Relaxed structures from a DFT study of these cases, among others:
- the reaction HCl(g) → HCl(surface, split or whole) on AlN(0001), with NH2 on three in four of the top Al atoms and NH3 on the rest, after adsorbing 1.0 HCl per nm²
- the removal of one surface atom as NH3(g) on AlN(0001), with NH2 on three in four of the top Al atoms and NH3 on the rest, after adsorbing 1.0 HCl per nm²
- the reaction HCl(g) → HCl(surface, split or whole) on AlN(0001), with NH2 on three in four of the top Al atoms and NH3 on the rest, after adsorbing 2.0 HCl per nm²
- the removal of one surface atom as NH3(g) on AlN(0001), with NH2 on three in four of the top Al atoms and NH3 on the rest, after adsorbing 2.0 HCl per nm²
- the reaction HCl(g) → HCl(surface, split or whole) on AlN(0001), with NH2 on three in four of the top Al atoms and NH3 on the rest, after adsorbing 4.0 HCl per nm²
- the removal of one surface atom as AlCl3(g) on AlN(0001), with NH2 on three in four of the top Al atoms and NH3 on the rest, after adsorbing 4.0 HCl per nm²
- the removal of one surface atom as NH3(g) on AlN(0001), with NH2 on three in four of the top Al atoms and NH3 on the rest, after adsorbing 4.0 HCl per nm²
- the reaction HCl(g) → HCl(surface, split or whole) on AlN(0001), with NH2 on three in four of the top Al atoms and NH3 on the rest, after adsorbing 6.0 HCl per nm²

They can include metastable forms and reference structures, such as a clean host or a free molecule. Learned potentials proposed many of the starting structures, and made any amorphous part.

The starting surface (Al48H36N60), relaxed in r2SCAN+rVV10 with the first 57 atoms held:
144
Lattice="10.7517 0 0 -5.3759 9.3113 0 0 0 31" pbc="T T F"
H 1.787 0.009 2
H -0.886 1.552 2
H 1.786 3.095 2
H 7.163 3.113 2
H 4.49 4.656 2
H 1.787 6.216 2
H 7.163 6.199 2
H -0.885 7.759 2
H 1.787 9.303 2
N 7.169 0.002 3.022
N 4.48 1.552 3.023
N 9.854 1.552 3.022
N 1.793 3.106 3.022
N 7.169 3.103 3.022
N -0.896 4.656 3.023
N 4.478 4.656 3.022
N -3.583 6.209 3.023
N 1.793 6.206 3.022
N -0.897 7.76 3.023
N 4.48 7.759 3.023
N -3.583 9.31 3.023
Al 3.621 0.063 3.587
Al 0.896 1.552 3.617
Al 6.199 1.552 3.587
Al 3.62 3.041 3.587
Al -1.755 3.167 3.587
Al 0.823 4.656 3.587
Al 6.272 4.656 3.617
Al -1.755 6.144 3.587
Al 3.62 6.271 3.587
Al 0.896 7.76 3.617
Al 6.199 7.759 3.587
Al 3.621 9.248 3.587
N 3.584 0 5.482
N 8.96 0 5.482
N 0.896 1.552 5.482
N 6.272 1.552 5.482
N -1.792 3.104 5.482
N 3.584 3.104 5.482
N 0.896 4.656 5.482
N 6.272 4.656 5.482
N -1.792 6.207 5.482
N 3.584 6.207 5.482
N -4.48 7.759 5.482
N 0.896 7.759 5.482
Al 1.792 0 6.07
Al 7.168 0 6.07
Al -0.896 1.552 6.07
Al 4.48 1.552 6.07
Al 1.792 3.104 6.07
Al 7.168 3.104 6.07
Al -0.896 4.656 6.07
Al 4.48 4.656 6.07
Al -3.584 6.207 6.07
Al 1.792 6.207 6.07
Al -0.896 7.759 6.07
Al 4.48 7.759 6.07
N 1.79 0.007 7.946
N 7.163 6.203 7.946
N -0.889 7.757 7.946
N -0.893 1.549 7.952
N 4.481 1.554 7.958
N 1.787 3.103 7.952
N 7.169 3.108 7.952
N -0.894 4.654 7.958
N 4.483 4.652 7.952
N 1.794 6.212 7.952
N 4.478 7.759 7.958
N 1.788 9.31 7.952
Al 8.954 0.003 8.569
Al 0.895 1.554 8.584
Al 6.278 1.555 8.569
Al 3.576 3.107 8.568
Al 8.96 3.097 8.569
Al 0.903 4.661 8.568
Al 6.271 4.654 8.584
Al -1.797 6.212 8.554
Al 3.585 6.199 8.568
Al -4.473 7.762 8.554
Al 0.898 7.759 8.584
Al -1.793 9.304 8.554
N -1.804 6.212 10.429
N -4.47 7.767 10.429
N -1.79 9.299 10.429
N 0.896 1.554 10.463
N 6.275 1.563 10.454
N -1.784 3.096 10.454
N 3.565 3.099 10.454
N 0.902 4.674 10.454
N 6.27 4.654 10.463
N 3.597 6.193 10.454
N 0.898 7.759 10.463
N 3.573 9.308 10.454
Al 4.474 1.544 10.972
Al -0.9 4.665 10.972
Al 4.49 7.758 10.972
Al 1.801 0.004 11.066
Al 7.155 0.004 11.092
Al 9.858 1.539 11.092
Al 1.768 3.11 11.088
Al 7.178 3.113 11.092
Al 4.486 4.633 11.087
Al 1.81 6.225 11.088
Al 7.16 6.213 11.066
Al -0.897 7.75 11.066
N 1.872 0.098 12.927
N 7.008 0.058 12.936
N 9.887 1.386 12.936
N 4.419 1.467 12.903
N 1.583 3.163 12.931
N 7.294 3.216 12.937
N 4.532 4.444 12.93
N -0.942 4.752 12.903
N 7.041 6.229 12.927
N 1.945 6.361 12.931
N -0.853 7.642 12.927
N 4.584 7.749 12.903
H 1.022 0.565 13.241
H 5.205 0.884 13.216
H 3.514 1.025 13.176
H -1.841 4.363 13.214
H 7.063 5.261 13.244
H -0.872 5.757 13.176
H 5.42 7.186 13.174
H -0.026 8.148 13.242
H 4.696 8.721 13.216
H 4.513 2.418 13.272
H -0.167 4.195 13.274
H 3.713 7.355 13.271
H 7.172 0.927 13.42
H 9.053 1.097 13.424
H 7.959 2.639 13.429
H 1.785 4.033 13.403
H 3.673 4.188 13.397
H 2.589 5.747 13.41
H -2.927 6.659 13.403
H -1.617 8.108 13.401
H -3.528 8.515 13.403
H -0.361 2.08 13.472
H 1.888 2.392 13.51
H 6.439 3.309 13.47
H 5.042 5.097 13.51
H 1.122 6.491 13.505
H 1.984 8.589 13.475

The surface at one coverage (Al48ClH37N60), relaxed in r2SCAN+rVV10 with the first 57 atoms held:
146
Lattice="10.7517 0 0 -5.3759 9.3113 0 0 0 31" pbc="T T F"
H 1.787 0.009 2
H -0.886 1.552 2
H 1.786 3.095 2
H 7.163 3.113 2
H 4.49 4.656 2
H 1.787 6.216 2
H 7.163 6.199 2
H -0.885 7.759 2
H 1.787 9.303 2
N 7.169 0.002 3.022
N 4.48 1.552 3.023
N 9.854 1.552 3.022
N 1.793 3.106 3.022
N 7.169 3.103 3.022
N -0.896 4.656 3.023
N 4.478 4.656 3.022
N -3.583 6.209 3.023
N 1.793 6.206 3.022
N -0.897 7.76 3.023
N 4.48 7.759 3.023
N -3.583 9.31 3.023
Al 3.621 0.063 3.587
Al 0.896 1.552 3.617
Al 6.199 1.552 3.587
Al 3.62 3.041 3.587
Al -1.755 3.167 3.587
Al 0.823 4.656 3.587
Al 6.272 4.656 3.617
Al -1.755 6.144 3.587
Al 3.62 6.271 3.587
Al 0.896 7.76 3.617
Al 6.199 7.759 3.587
Al 3.621 9.248 3.587
N 3.584 0 5.482
N 8.96 0 5.482
N 0.896 1.552 5.482
N 6.272 1.552 5.482
N -1.792 3.104 5.482
N 3.584 3.104 5.482
N 0.896 4.656 5.482
N 6.272 4.656 5.482
N -1.792 6.207 5.482
N 3.584 6.207 5.482
N -4.48 7.759 5.482
N 0.896 7.759 5.482
Al 1.792 0 6.07
Al 7.168 0 6.07
Al -0.896 1.552 6.07
Al 4.48 1.552 6.07
Al 1.792 3.104 6.07
Al 7.168 3.104 6.07
Al -0.896 4.656 6.07
Al 4.48 4.656 6.07
Al -3.584 6.207 6.07
Al 1.792 6.207 6.07
Al -0.896 7.759 6.07
Al 4.48 7.759 6.07
N 4.472 1.55 7.948
N 7.172 3.101 7.95
N 4.478 4.647 7.943
N -3.58 6.208 7.944
N 1.787 0.005 7.954
N -0.889 1.556 7.952
N 1.791 3.099 7.956
N -0.893 4.658 7.956
N 1.788 6.213 7.952
N -0.895 7.766 7.955
N 4.481 7.757 7.96
N 1.791 9.309 7.957
Al 6.261 1.562 8.531
Al 8.957 3.104 8.544
Al 3.575 0.006 8.582
Al 8.968 0.005 8.557
Al 0.899 1.552 8.59
Al 3.586 3.102 8.577
Al 0.904 4.654 8.563
Al 6.273 4.651 8.608
Al -1.796 6.214 8.559
Al 3.586 6.194 8.564
Al -4.472 7.756 8.569
Al 0.89 7.758 8.571
N 8.97 0.008 10.445
N 6.211 1.483 10.418
N -1.695 3.114 10.446
N 0.906 4.661 10.45
N 6.244 4.706 10.422
N -1.79 6.219 10.448
N 3.563 6.2 10.449
N 3.561 0.005 10.466
N 0.895 1.561 10.471
N 3.589 3.102 10.465
N -4.476 7.77 10.458
N 0.887 7.774 10.461
H 6.557 2.39 10.749
H 8.098 3.264 10.778
Al 4.529 4.649 11.011
Al -0.864 4.7 11.005
Al 7.146 6.166 11
Al 4.482 7.744 10.994
Al 1.812 9.305 10.993
Al -0.871 1.539 11.128
Al 4.436 1.541 11.117
Al 1.806 3.111 11.091
Al 1.789 6.218 11.067
Al -0.908 7.777 11.084
Al -3.603 9.309 11.104
N 7.191 0.085 12.923
N 4.616 1.455 12.944
N 1.905 3.21 12.946
N 4.599 4.733 12.946
N -0.873 4.765 12.949
N 7.073 6.113 12.92
N 1.801 6.356 12.927
N -0.98 7.643 12.949
N 4.375 7.64 12.903
N -3.589 9.236 12.949
N 9.794 1.533 12.959
H 3.398 7.311 13.077
H 6.318 0.577 13.193
H 8.009 0.621 13.248
H 5.252 3.997 13.241
H 7.306 5.148 13.21
H -0.963 5.78 13.197
H -1.832 8.155 13.207
H 2.733 2.73 13.293
H 0.017 4.433 13.322
H 3.699 4.461 13.34
H 0.908 6.634 13.317
H 1.848 8.468 13.346
H 4.458 8.576 13.301
H 1.119 2.803 13.44
H -1.625 4.235 13.41
H 2.002 5.458 13.365
H -2.98 6.7 13.368
H 1.94 0.78 13.464
H 3.995 0.899 13.511
H -0.166 1.217 13.5
H 5.121 2.104 13.535
H 9.207 2.141 13.521
H -0.268 8.147 13.462
H -4.126 8.624 13.545
Al 5.373 6.277 13.741
Cl 7.26 3.211 14.175
N 5.493 6.573 15.493
H 4.792 7.042 16.046
H 6.057 6.001 16.104

The surface at one coverage (Al48Cl2H38N60), relaxed in r2SCAN+rVV10 with the first 57 atoms held:
148
Lattice="10.7517 0 0 -5.3759 9.3113 0 0 0 31" pbc="T T F"
H 1.787 0.009 2
H -0.886 1.552 2
H 1.786 3.095 2
H 7.163 3.113 2
H 4.49 4.656 2
H 1.787 6.216 2
H 7.163 6.199 2
H -0.885 7.759 2
H 1.787 9.303 2
N 7.169 0.002 3.022
N 4.48 1.552 3.023
N 9.854 1.552 3.022
N 1.793 3.106 3.022
N 7.169 3.103 3.022
N -0.896 4.656 3.023
N 4.478 4.656 3.022
N -3.583 6.209 3.023
N 1.793 6.206 3.022
N -0.897 7.76 3.023
N 4.48 7.759 3.023
N -3.583 9.31 3.023
Al 3.621 0.063 3.587
Al 0.896 1.552 3.617
Al 6.199 1.552 3.587
Al 3.62 3.041 3.587
Al -1.755 3.167 3.587
Al 0.823 4.656 3.587
Al 6.272 4.656 3.617
Al -1.755 6.144 3.587
Al 3.62 6.271 3.587
Al 0.896 7.76 3.617
Al 6.199 7.759 3.587
Al 3.621 9.248 3.587
N 3.584 0 5.482
N 8.96 0 5.482
N 0.896 1.552 5.482
N 6.272 1.552 5.482
N -1.792 3.104 5.482
N 3.584 3.104 5.482
N 0.896 4.656 5.482
N 6.272 4.656 5.482
N -1.792 6.207 5.482
N 3.584 6.207 5.482
N -4.48 7.759 5.482
N 0.896 7.759 5.482
Al 1.792 0 6.07
Al 7.168 0 6.07
Al -0.896 1.552 6.07
Al 4.48 1.552 6.07
Al 1.792 3.104 6.07
Al 7.168 3.104 6.07
Al -0.896 4.656 6.07
Al 4.48 4.656 6.07
Al -3.584 6.207 6.07
Al 1.792 6.207 6.07
Al -0.896 7.759 6.07
Al 4.48 7.759 6.07
N 4.475 1.548 7.95
N 7.172 3.098 7.946
N -0.895 4.659 7.946
N 4.478 4.651 7.94
N -3.578 6.211 7.943
N 1.785 0.003 7.964
N -0.895 1.55 7.955
N 1.788 3.103 7.951
N 1.79 6.215 7.959
N -0.894 7.762 7.956
N 4.484 7.761 7.958
N 1.795 9.308 7.963
Al 6.267 1.561 8.534
Al -1.794 3.11 8.545
Al 0.892 1.56 8.576
Al 3.584 3.106 8.566
Al 0.892 4.655 8.559
Al 6.279 4.65 8.595
Al -1.795 6.207 8.572
Al 3.596 6.205 8.564
Al 6.271 7.746 8.586
Al 0.888 7.762 8.57
Al -1.795 9.31 8.57
Al 3.595 9.307 8.583
N 6.21 1.477 10.428
N -1.688 3.121 10.43
N 3.583 3.108 10.45
N 0.898 4.67 10.443
N 6.251 4.7 10.4
N 3.572 6.21 10.446
N 3.566 0 10.462
N 0.887 1.575 10.458
N -1.79 6.213 10.456
N -4.48 7.764 10.487
N 0.881 7.773 10.469
N 3.591 9.302 10.484
H 6.558 2.384 10.757
H 8.107 3.267 10.77
Al 1.773 0.009 11.004
Al 4.54 4.657 10.985
Al 7.151 6.145 11.02
Al 1.793 6.213 10.973
Al 1.807 9.306 11.022
Al 9.855 1.541 11.112
Al 4.426 1.555 11.092
Al 1.8 3.13 11.076
Al -0.867 4.698 11.101
Al 4.478 7.728 11.137
Al -0.929 7.767 11.098
N 1.726 0.221 12.924
N 4.39 1.498 12.938
N 1.925 3.277 12.937
N 4.645 4.727 12.886
N -0.813 4.751 12.94
N 7.09 5.98 12.94
N 1.869 6.175 12.917
N -0.837 1.558 12.956
N 4.389 7.598 12.996
N -0.833 7.737 12.963
N 1.74 9.261 12.966
H 0.87 0.791 13.128
H 5.318 3.997 13.147
H 7.281 4.989 13.134
H 2.547 0.775 13.209
H 1.919 5.163 13.171
H -0.853 6.749 13.248
H 2.738 6.676 13.199
H 0.875 8.746 13.227
H 4.614 0.588 13.32
H -1.038 2.48 13.329
H 2.727 2.728 13.254
H 3.762 4.404 13.279
H 2.549 8.734 13.312
H 7.1 0.876 13.421
H 1.133 2.889 13.441
H 0.011 4.408 13.412
H -2.904 6.477 13.399
H 1.057 6.585 13.374
H 9.345 0.945 13.519
H 4.997 2.129 13.455
H -1.605 4.461 13.502
H 4.632 8.47 13.459
H -1.507 8.202 13.559
H -3.713 8.737 13.567
Al 5.412 6.306 13.826
Cl 7.099 2.978 14.323
H 5.721 4.427 15.444
Cl -4.283 7.737 15.408
N 5.056 5.215 15.51
H 4.134 4.799 15.6
H 5.268 5.737 16.354

The surface at one coverage (Al48Cl4H40N60), relaxed in r2SCAN+rVV10 with the first 57 atoms held:
152
Lattice="10.7517 0 0 -5.3759 9.3113 0 0 0 31" pbc="T T F"
H 1.787 0.009 2
H -0.886 1.552 2
H 1.786 3.095 2
H 7.163 3.113 2
H 4.49 4.656 2
H 1.787 6.216 2
H 7.163 6.199 2
H -0.885 7.759 2
H 1.787 9.303 2
N 7.169 0.002 3.022
N 4.48 1.552 3.023
N 9.854 1.552 3.022
N 1.793 3.106 3.022
N 7.169 3.103 3.022
N -0.896 4.656 3.023
N 4.478 4.656 3.022
N -3.583 6.209 3.023
N 1.793 6.206 3.022
N -0.897 7.76 3.023
N 4.48 7.759 3.023
N -3.583 9.31 3.023
Al 3.621 0.063 3.587
Al 0.896 1.552 3.617
Al 6.199 1.552 3.587
Al 3.62 3.041 3.587
Al -1.755 3.167 3.587
Al 0.823 4.656 3.587
Al 6.272 4.656 3.617
Al -1.755 6.144 3.587
Al 3.62 6.271 3.587
Al 0.896 7.76 3.617
Al 6.199 7.759 3.587
Al 3.621 9.248 3.587
N 3.584 0 5.482
N 8.96 0 5.482
N 0.896 1.552 5.482
N 6.272 1.552 5.482
N -1.792 3.104 5.482
N 3.584 3.104 5.482
N 0.896 4.656 5.482
N 6.272 4.656 5.482
N -1.792 6.207 5.482
N 3.584 6.207 5.482
N -4.48 7.759 5.482
N 0.896 7.759 5.482
Al 1.792 0 6.07
Al 7.168 0 6.07
Al -0.896 1.552 6.07
Al 4.48 1.552 6.07
Al 1.792 3.104 6.07
Al 7.168 3.104 6.07
Al -0.896 4.656 6.07
Al 4.48 4.656 6.07
Al -3.584 6.207 6.07
Al 1.792 6.207 6.07
Al -0.896 7.759 6.07
Al 4.48 7.759 6.07
N 4.483 4.657 7.949
N 1.792 6.206 7.947
N -0.893 7.758 7.946
N 1.789 0.006 7.953
N -0.891 1.552 7.958
N 4.481 1.553 7.956
N 1.79 3.101 7.951
N 7.164 3.107 7.953
N -0.897 4.654 7.956
N 7.164 6.205 7.951
N 4.479 7.76 7.951
N 1.793 9.309 7.955
Al 0.9 1.559 8.581
Al 6.274 1.554 8.566
Al 3.581 3.111 8.571
Al 8.954 3.103 8.567
Al 0.901 4.655 8.57
Al 6.266 4.655 8.584
Al -1.794 6.21 8.559
Al 3.584 6.206 8.576
Al 0.898 7.752 8.567
Al 6.267 7.76 8.56
Al -1.79 9.308 8.558
Al 3.588 9.308 8.57
N 3.581 3.104 10.444
N -1.793 6.21 10.44
N 3.583 6.207 10.447
N -4.476 7.764 10.44
N 0.902 7.755 10.436
N -1.792 9.305 10.44
N 8.963 0.003 10.46
N 6.272 1.548 10.457
N 0.898 1.552 10.472
N 8.956 3.098 10.455
N 0.893 4.655 10.451
N 6.273 4.662 10.462
Al -0.895 1.554 11.037
Al 4.472 1.554 11.004
Al -0.891 4.654 11.009
Al -3.576 6.215 11.022
Al -3.579 9.305 11.021
Al 1.784 9.304 11.014
Al 1.796 3.117 11.122
Al 7.162 3.108 11.106
Al 4.471 4.655 11.098
Al 1.795 6.205 11.079
Al 4.483 7.742 11.088
Al -0.875 7.758 11.076
N 4.396 1.566 12.927
N 1.873 3.054 12.948
N 7.13 3.24 12.937
N 4.497 4.526 12.927
N -1.035 4.742 12.925
N 7.055 6.183 12.949
N 1.889 6.301 12.921
N 4.588 7.612 12.92
N -0.793 7.689 12.886
N 1.87 9.159 12.934
H 6.139 6.657 13.142
H 1.94 8.121 13.101
Cl 9.788 1.622 13.238
H 3.509 2.054 13.186
H -1.92 4.292 13.206
H 6.979 5.201 13.234
H -1.057 5.747 13.181
H 2.682 5.753 13.239
Cl -3.527 9.229 13.2
H 8.113 0.262 13.28
H 6.224 3.563 13.285
H 4.377 0.643 13.362
H 5.158 2.079 13.364
H 1.351 2.328 13.418
H 3.76 3.992 13.37
H 3.735 7.32 13.378
H 4.952 8.415 13.418
H 1.77 3.876 13.531
H -0.305 4.312 13.498
H 4.675 5.347 13.489
H 1.134 6.027 13.542
H 0.031 7.665 13.462
H -1.558 7.947 13.489
H 6.512 0.174 13.575
H 7.548 2.591 13.588
H -3.023 6.603 13.605
N -2.172 6.822 15.521
Cl 5.571 0.259 15.638
Cl 0.669 4.795 15.684
H -1.433 6.136 15.688
H -1.752 7.729 15.721
H -2.876 6.667 16.234
H 1.41 6.394 16.38
H 1.237 8.143 16.378
H 2.774 7.417 16.545
N 1.793 7.318 16.783
H 1.693 7.31 17.792

The surface at one coverage (Al48Cl6H42N60), relaxed in r2SCAN+rVV10 with the first 57 atoms held:
156
Lattice="10.7517 0 0 -5.3759 9.3113 0 0 0 31" pbc="T T F"
H 1.787 0.009 2
H -0.886 1.552 2
H 1.786 3.095 2
H 7.163 3.113 2
H 4.49 4.656 2
H 1.787 6.216 2
H 7.163 6.199 2
H -0.885 7.759 2
H 1.787 9.303 2
N 7.169 0.002 3.022
N 4.48 1.552 3.023
N 9.854 1.552 3.022
N 1.793 3.106 3.022
N 7.169 3.103 3.022
N -0.896 4.656 3.023
N 4.478 4.656 3.022
N -3.583 6.209 3.023
N 1.793 6.206 3.022
N -0.897 7.76 3.023
N 4.48 7.759 3.023
N -3.583 9.31 3.023
Al 3.621 0.063 3.587
Al 0.896 1.552 3.617
Al 6.199 1.552 3.587
Al 3.62 3.041 3.587
Al -1.755 3.167 3.587
Al 0.823 4.656 3.587
Al 6.272 4.656 3.617
Al -1.755 6.144 3.587
Al 3.62 6.271 3.587
Al 0.896 7.76 3.617
Al 6.199 7.759 3.587
Al 3.621 9.248 3.587
N 3.584 0 5.482
N 8.96 0 5.482
N 0.896 1.552 5.482
N 6.272 1.552 5.482
N -1.792 3.104 5.482
N 3.584 3.104 5.482
N 0.896 4.656 5.482
N 6.272 4.656 5.482
N -1.792 6.207 5.482
N 3.584 6.207 5.482
N -4.48 7.759 5.482
N 0.896 7.759 5.482
Al 1.792 0 6.07
Al 7.168 0 6.07
Al -0.896 1.552 6.07
Al 4.48 1.552 6.07
Al 1.792 3.104 6.07
Al 7.168 3.104 6.07
Al -0.896 4.656 6.07
Al 4.48 4.656 6.07
Al -3.584 6.207 6.07
Al 1.792 6.207 6.07
Al -0.896 7.759 6.07
Al 4.48 7.759 6.07
N -0.894 1.554 7.95
N 4.482 1.551 7.949
N 4.483 4.657 7.948
N -3.586 9.308 7.948
N 7.17 -0.001 7.952
N 1.787 3.101 7.95
N 7.169 3.108 7.952
N -0.9 4.656 7.953
N 1.789 6.212 7.959
N 7.165 6.203 7.956
N -0.893 7.756 7.955
N 4.482 7.76 7.957
Al 3.58 0.001 8.558
Al 8.966 0.006 8.568
Al 0.893 1.544 8.57
Al 6.277 1.558 8.562
Al -1.791 3.105 8.589
Al 3.584 3.105 8.552
Al 0.885 4.653 8.564
Al 6.27 4.651 8.585
Al -1.795 6.201 8.577
Al 3.589 6.206 8.563
Al -4.476 7.757 8.575
Al 0.896 7.768 8.567
N 3.589 0.002 10.436
N 0.903 1.538 10.438
N 6.274 1.55 10.444
N 3.58 3.094 10.427
N 0.892 4.654 10.449
N 8.967 0.003 10.452
N -1.788 3.106 10.464
N 6.262 4.652 10.459
N -1.796 6.214 10.465
N 3.582 6.21 10.45
N 0.901 7.776 10.461
N 6.27 7.753 10.464
Al 7.183 0.017 11.041
Al 4.48 1.553 10.997
Al 1.787 3.083 11.005
Al 1.791 6.202 10.999
Al -0.896 7.769 11.029
Al 4.478 7.763 11.027
Al -0.88 1.561 11.109
Al 7.172 3.109 11.1
Al 4.467 4.642 11.094
Al -0.901 4.65 11.121
Al 7.162 6.202 11.063
Al -3.579 9.31 11.101
N 9.786 1.578 12.94
N 1.785 3.186 12.912
N 7.259 3.195 12.922
N 4.249 4.642 12.898
N -1.068 7.717 12.934
N -3.484 9.127 12.908
N 7.276 0.161 12.966
N -0.889 4.617 12.954
N 7.051 6.015 12.974
H 2.636 3.758 13.136
H -1.988 8.201 13.123
H 8.185 0.646 13.169
Cl 4.453 1.534 13.189
H 0.938 3.688 13.198
H 7.264 5.007 13.153
H 6.068 6.083 13.242
Cl 1.639 6.304 13.165
H -1.184 6.738 13.206
Cl 4.443 7.805 13.223
H 6.536 0.76 13.332
H -0.803 2.498 13.336
H 4.097 5.537 13.34
H 7.975 2.625 13.359
H -1.709 4.293 13.447
H -4.255 8.673 13.377
H -0.385 0.937 13.463
H 1.816 2.35 13.495
H 6.459 3.18 13.54
H 1.878 8.617 13.523
H 2.271 0.485 13.564
H 4.75 4.075 13.568
H -0.305 5.154 13.575
H -0.39 8.084 13.609
H -3.22 6.564 13.72
H 2.344 5.342 15.144
N -2.797 7.131 15.488
H -3.258 8.005 15.728
Cl 1.779 1.834 15.831
H -1.833 7.222 15.805
Cl 0.582 8.023 15.785
Cl 5.634 4.298 15.925
H 2.214 3.882 16.002
H 3.663 4.769 16.045
N 2.609 4.857 16.005
H -3.246 6.401 16.035
H 5.205 0.528 16.315
H 3.742 1.439 16.392
H 5.203 2.275 16.386
N 4.743 1.392 16.697
H 2.249 5.402 16.784
H 4.776 1.349 17.71

The surface at one coverage (Al48Cl8H44N60), relaxed in r2SCAN+rVV10 with the first 57 atoms held:
160
Lattice="10.7517 0 0 -5.3759 9.3113 0 0 0 31" pbc="T T F"
H 1.787 0.009 2
H -0.886 1.552 2
H 1.786 3.095 2
H 7.163 3.113 2
H 4.49 4.656 2
H 1.787 6.216 2
H 7.163 6.199 2
H -0.885 7.759 2
H 1.787 9.303 2
N 7.169 0.002 3.022
N 4.48 1.552 3.023
N 9.854 1.552 3.022
N 1.793 3.106 3.022
N 7.169 3.103 3.022
N -0.896 4.656 3.023
N 4.478 4.656 3.022
N -3.583 6.209 3.023
N 1.793 6.206 3.022
N -0.897 7.76 3.023
N 4.48 7.759 3.023
N -3.583 9.31 3.023
Al 3.621 0.063 3.587
Al 0.896 1.552 3.617
Al 6.199 1.552 3.587
Al 3.62 3.041 3.587
Al -1.755 3.167 3.587
Al 0.823 4.656 3.587
Al 6.272 4.656 3.617
Al -1.755 6.144 3.587
Al 3.62 6.271 3.587
Al 0.896 7.76 3.617
Al 6.199 7.759 3.587
Al 3.621 9.248 3.587
N 3.584 0 5.482
N 8.96 0 5.482
N 0.896 1.552 5.482
N 6.272 1.552 5.482
N -1.792 3.104 5.482
N 3.584 3.104 5.482
N 0.896 4.656 5.482
N 6.272 4.656 5.482
N -1.792 6.207 5.482
N 3.584 6.207 5.482
N -4.48 7.759 5.482
N 0.896 7.759 5.482
Al 1.792 0 6.07
Al 7.168 0 6.07
Al -0.896 1.552 6.07
Al 4.48 1.552 6.07
Al 1.792 3.104 6.07
Al 7.168 3.104 6.07
Al -0.896 4.656 6.07
Al 4.48 4.656 6.07
Al -3.584 6.207 6.07
Al 1.792 6.207 6.07
Al -0.896 7.759 6.07
Al 4.48 7.759 6.07
N 1.788 0.002 7.949
N -0.894 1.552 7.948
N 1.79 3.099 7.946
N 4.48 1.547 7.953
N 7.165 3.105 7.954
N -0.897 4.655 7.955
N 4.485 4.657 7.953
N -3.584 6.207 7.955
N 1.792 6.213 7.953
N -0.893 7.76 7.951
N 4.481 7.762 7.957
N 1.791 9.309 7.951
Al 8.958 0.006 8.575
Al 0.894 1.549 8.584
Al 6.272 1.546 8.568
Al -1.789 3.098 8.563
Al 3.58 3.099 8.555
Al 0.9 4.651 8.557
Al 6.276 4.657 8.567
Al -1.788 6.212 8.568
Al 3.585 6.211 8.558
Al -4.478 7.765 8.574
Al 0.893 7.765 8.582
Al -1.8 9.306 8.574
N 3.589 3.103 10.43
N 8.956 3.104 10.447
N 0.901 4.656 10.435
N -1.804 9.308 10.449
N 8.959 0.004 10.454
N 0.888 1.553 10.45
N 6.272 1.552 10.456
N 6.278 4.656 10.458
N -1.79 6.207 10.454
N 3.587 6.205 10.45
N 0.898 7.76 10.459
N 6.271 7.753 10.463
Al 4.47 1.543 11.016
Al 7.171 3.097 11.029
Al 4.477 4.643 11.016
Al -0.888 4.657 11.006
Al -3.576 6.213 11.047
Al 1.787 6.206 11.017
Al 4.478 7.764 11.031
Al 1.781 0.013 11.115
Al -0.891 1.555 11.1
Al 1.795 3.09 11.086
Al -0.894 7.771 11.111
Al 1.798 9.305 11.111
N 4.42 1.481 12.936
N 1.864 2.935 12.89
N -0.859 4.529 12.925
N -0.874 7.911 12.938
N -3.759 9.295 12.938
N -0.827 1.627 12.961
N 4.396 7.836 12.954
N 1.835 9.217 12.962
H -0.882 3.509 13.128
H 4.455 0.485 13.226
H -0.072 0.996 13.242
H 3.534 1.92 13.248
Cl 7.234 3.042 13.22
Cl 4.447 4.599 13.175
Cl -3.576 6.219 13.229
Cl 1.759 6.183 13.196
H 3.501 8.318 13.189
H 0.971 8.759 13.249
H -0.005 4.916 13.332
H 5.186 8.4 13.287
H 7.202 0.81 13.42
H 9.084 1.316 13.431
H 5.198 1.974 13.369
H 1.054 2.562 13.361
H -1.643 4.979 13.399
H -1.792 7.938 13.358
H -3.597 8.433 13.436
H 1.947 0.746 13.517
H 2.25 3.67 13.463
H 4.431 6.948 13.456
H -0.356 7.244 13.497
H -0.553 2.553 14.89
H 2.066 8.221 14.888
H 5.306 3.61 15.147
N -0.415 2.826 15.873
N 2.052 7.978 15.886
Cl 2.533 1.565 16.035
H -0.422 3.862 15.956
Cl -0.546 6.034 15.965
N 5.127 3.472 16.143
H 1.235 7.366 16.06
H 2.939 7.485 16.114
H 0.498 2.439 16.173
H 4.259 2.912 16.242
Cl 4.884 6.635 16.267
H -1.224 2.427 16.397
H -2.245 7.222 16.384
H -2.933 8.802 16.434
H 2.002 8.876 16.407
H 5.939 2.95 16.54
H 5.018 4.426 16.529
H -3.956 7.422 16.494
Cl 7.587 1.658 16.755
N -3.021 7.813 16.756
H -2.956 7.809 17.77
